Formula  Symmetry  Functional  Remark  Maximum zone-center phonon frequency (no LO-TO splitting) [1/cm]
ordered PbSi0.25Ge0.75  Pmm2, no. 25  DFT (r2SCAN)  without LO-TO splitting  397